First-principles data

| Compound | Case | Method | Remark | Bond distance R(Al–C) [Å] | Bond length between adsorbate Al and surface O [Å] | Height h above the top non-H atom of the adsorbate-free slab [Å] |
|---|---|---|---|---|---|---|
| hydroxylated (0001) surface of α-Al₂O₃ with a bridging OH density of 15.3 nm⁻² | Al atom (bonded to C, and to 2 O of the surface) of intact adsorbed AlMe, coverage 0.73 per nm² | r²SCAN+rVV10 | at best metastable, as a reacted form is lower; a bond of the surface opens | 2.03 | 2.05 | 1.8 |